Ru (space group Fm-3m, no. 225), under a constant hydrostatic tension of 2 GPa, in tension along [100], other stresses relaxed, stress and strain counted from the hydrostatic state; DFT (r2SCAN); true stress in tension at 1% strain: 3.30 GPa; true stress in tension at 2.5% strain: 8.00 GPa; true stress in tension at 5% strain: 16.2 GPa